Computed values

At the r²SCAN level, the (100) surface of Ca3Pt2Au (Cmmm) (4.9 Å film) (remark: doubtful) shows an electron work function of 2.69 eV.
At the PBEsol+SOC level, iridium replacing titanium in cubic SrTiO3 (on 1 of 8 sublattice sites) (remark: doubtful) shows a cell spin magnetic moment of 0.227 Bohr magnetons, a maximum site-projected spin moment of 0.132 Bohr magnetons and a maximum absolute site-resolved orbital moment m_orb of 0.215 Bohr magnetons.
According to PET-MAD-S 1.6 (machine-learned potential), LaIr2SiGe (I212121) has an atomic volume of 18.1 Å^3/atom.
According to r²SCAN, I substituting for Te (site 9 of 9) in Zn10STe9 (Cm) (5.56% I) has a computed largest energy gap near the Fermi level of 1.271 eV and a computed energy separation between the highest filled and lowest empty states of 0.000 eV.
According to HSE, a (100) slab of Fr2RbNbTe4 (I-42m) (slab thickness = 18.4 Å) (remark: doubtful: the cells may differ in a second way, such as a distortion that only some of them made, so their differences needn't come from the stated change) has a surface energy per unit area of 0.08 J m⁻².
According to HSE, a (100) slab of ScPd4Au3 (I4/mmm) (slab thickness = 4.1 Å) has an electron work function of 4.90 eV.
According to WC, a (11-20) slab of KMnVF6 (P312) (slab thickness = 8.2 Å) (remark: doubtful: it includes the strain energy of another functional's geometry) has a surface energy per unit area of 0.54 J m⁻².
At the BEEF-vdW level, Sn6SiO8 (F-43m) shows an E_form of -1.65 eV/atom.
According to PBEsol+SOC, a neutral scandium vacancy in Sc2IrCo3 (R-3m) (cell size N_atoms = 24) has a DOS within ~0.4 eV of EF of 1.212 states/eV per atom, a cell spin magnetic moment of 7.928 Bohr magnetons, a maximum site-projected spin moment of 0.762 Bohr magnetons and a maximum absolute site-resolved orbital moment m_orb of 0.060 Bohr magnetons.
According to r2SCAN+rVV10, nickel replacing silver (5-fold site) in Ag2HPO4 (P3112) (on 1 of 6 sublattice sites) (remark: doubtful: the moment doesn't fit the electron count, so bands are partly filled on this k-mesh) has a computed largest energy gap near the Fermi level of 1.032 eV and a computed energy separation between the highest filled and lowest empty states of 0.000 eV.
At the HSE level, a (110) slab of RbSb2 (C2/m) (slab thickness = 4.0 Å) (remark: doubtful: the k-mesh, or the interpolation on it, may be too coarse) shows a computed minimum vertical band gap of 0.160 eV.
At the LDA level, the (10-10) surface of BaPdO3 (P63mc) (4.9 Å film) (remark: doubtful: it includes the strain energy of another functional's geometry) shows a surface energy per unit area of 0.75 J m⁻².